Computed values

| Formula | Theory | Interface dipole [eV] |
|---|---|---|
| cubic LaP (100) grown on orthorhombic Zn₂SnO₄ (001) [spinel (100)] | r²SCAN+rVV10 | 0.27 |
| Cu3Au-type NbIr₃ (100) grown on monoclinic B₄C (010) | r²SCAN+rVV10 | 0.00 |